Calculated properties

When selenium in 4-micron silicon with a doping level of 1E15/cm³ is calculated with VASP (PBE, full mesh), the first defect level above the valence band maximum is 0.382 eV, the position of the last level below the conduction band minimum (CBM) is 0.433 eV and the log10 dark current is -16.6 A/cm².
When Sn15Mo4Ti9Hf12 (#193) is calculated with DFT (LDA), the net magnetic moment μ is 0.00 μ_B/atom.